Simulation summary

[r²SCAN+rVV10] C26H30I6N4S2 in P-1, no. 2: NN C–H separation = 1.08 angstrom, NN C–N separation = 1.28 angstrom, NN C–C separation = 1.39 angstrom, NN C–S separation = 1.71 angstrom, NN H–I separation = 2.91 angstrom, NN I–I separation = 2.93 angstrom
[r2SCAN] pinchite (Hg5O4Cl2): NN Hg–O separation = 2.04 angstrom, NN Hg–Cl separation = 2.95 angstrom
[r²SCAN+rVV10] C24H20BNa in I-42m, no. 121: NN C–H separation = 1.08 angstrom, NN C–C separation = 1.39 angstrom, NN B–C separation = 1.64 angstrom, NN Na–C separation = 2.86 angstrom
[r2SCAN] Ni4AlSi in C2/m: NN Ni–Si separation = 2.30 angstrom, NN Ni–Al separation = 2.41 angstrom
[r2SCAN] Cu3PtY4 in Pmm2, no. 25: NN Cu–Cu separation = 2.65 angstrom, NN Pt–Cu separation = 2.75 angstrom, NN Y–Cu separation = 2.86 angstrom, NN Y–Pt separation = 2.91 angstrom
[r2SCAN] ordered Ta0.5Nb0.5B in Amm2, no. 38: NN B–B separation = 1.89 angstrom, NN Nb–B separation = 2.40 angstrom, NN Ta–B separation = 2.40 angstrom
[r²SCAN+rVV10] Y2K2TeS6 in C2/m, no. 12: NN Te–S separation = 2.67 angstrom, NN Y–S separation = 2.74 angstrom, NN K–S separation = 3.17 angstrom
[r2SCAN] InCu2Er2 in P4/mbm, no. 127: NN Cu–Cu separation = 2.53 angstrom, NN Er–Cu separation = 2.85 angstrom, NN Cu–In separation = 2.96 angstrom
[r2SCAN] ZnNi2Ge in P4/mmm, no. 123: NN Ni–Ge separation = 2.49 angstrom, NN Ni–Zn separation = 2.49 angstrom
[r2SCAN] Mn2Zr3Mg in P4/mmm, no. 123: NN Zr–Mn separation = 2.91 angstrom, NN Mg–Mg separation = 3.07 angstrom
[r²SCAN+rVV10] TiRb2TeSe2 in C2/m, no. 12: NN Ti–Se separation = 2.33 angstrom, NN Ti–Te separation = 2.56 angstrom, NN Rb–Se separation = 3.37 angstrom
[r2SCAN] Ni9Y2Sr in R-3m, no. 166: NN Ni–Ni separation = 2.44 angstrom, NN Y–Ni separation = 2.85 angstrom, NN Sr–Ni separation = 2.89 angstrom